Computed values

r2SCAN on HSE06 geometries gives the complex formed by oxygen-site fluorine and gallium-site lithium in beta-gallium(III) oxide (charge +1, spin 1, on the Ga site with 4 O at a mean 1.84 Å and the O site with 3 Ga at a mean 1.91 Å, about Cs symmetry, nucleus: Ga with 4 O at 1.83 to 1.86 Å, 3.27 Å from the atom with the most spin) (remark: the sign means little, as η is near 1) a ⁶⁹Ga nuclear quadrupole coupling eQV_zz/h of -16.2 MHz.

DD-PBE0 on HSE06 geometries predicts that the complex formed by gallium-site iron and gallium-site germanium in alpha-gallium(III) nitride (charge 0, spin 2, about C1 symmetry, nucleus: Ga with 4 N at 1.90 to 2.00 Å, 3.17 Å from the atom with the most spin) (remark: the sign means little, as η is near 1) has a ⁶⁹Ga nuclear quadrupole coupling eQV_zz/h of 17.7 MHz.